HSE06-D3//r2SCAN+rVV10 gives H2O2 adsorbed on bare Si(100), with buckled dimers (p(2×2)) (coverage 0.85 per nm², reacted: split into 2 × OH (on Si), 1 O-O bond opened) (remark: the same calculation in r2SCAN+rVV10 missed its lab check; other products may be lower) a reactive adsorption energy relative to the gas-phase molecule (negative = exothermic) of -6.77 eV.
HSE06-D3//r2SCAN+rVV10 gives adsorbed XeF2 on a dried amorphous SiO2 surface having strained, exposed Si atoms and 1.4 free OH groups per nm² (coverage 0.69 per nm², reacted: split into XeF (on O) and F (on Si), 1 Xe-F bond opened) (remark: the same calculation in r2SCAN+rVV10 missed its lab check; one small patch, and a learned potential made the glass; the surface is metastable, as it has a lower form; other products may be lower) a reactive adsorption energy relative to the gas-phase molecule (negative = exothermic) of -3.42 eV.